Simulation summary

crystal	space group	theory	remark	result
Bi2STe2	#11	r2SCAN with spin–orbit coupling	The undoped crystal's own electrons and holes change the coefficient by 10 μV/K or more up to 10¹⁹ per cm³ at 300 K, up to 10²⁰ at 600 K and up to 10²¹ at 900 K, and the second set's often at heavier doping and lower temperature too. Those values, of which some even have their sign reversed, hang on the gap, and on giving electrons and holes the same relaxation time. r2SCAN usually makes a gap too narrow. HSE06 gives these bands a gap of 0.18 eV	undoped conductivity over relaxation time (best conducting, 300 K) 1.5 ×10¹⁸ per Ω m s; undoped conductivity over relaxation time (best conducting, 600 K) 11 ×10¹⁸ per Ω m s; undoped conductivity over relaxation time (best conducting, 900 K) 27 ×10¹⁸ per Ω m s; undoped conductivity over relaxation time (second, 300 K) 0.38 ×10¹⁸ per Ω m s; undoped conductivity over relaxation time (second, 600 K) 2.2 ×10¹⁸ per Ω m s; undoped conductivity over relaxation time (second, 900 K) 4.9 ×10¹⁸ per Ω m s
Cu3S3Sc	#148	r2SCAN with spin–orbit coupling	The undoped crystal's own electrons and holes change the coefficient by 10 μV/K or more up to 10¹⁸ per cm³ at 900 K, and the second set's often at heavier doping and lower temperature too. Those values hang on the gap, and on giving electrons and holes the same relaxation time. r2SCAN usually makes a gap too narrow. HSE06 gives these bands a gap of 1.95 eV	undoped conductivity over relaxation time (600 K) 0.00012 ×10¹⁸ per Ω m s; undoped conductivity over relaxation time (900 K) 0.011 ×10¹⁸ per Ω m s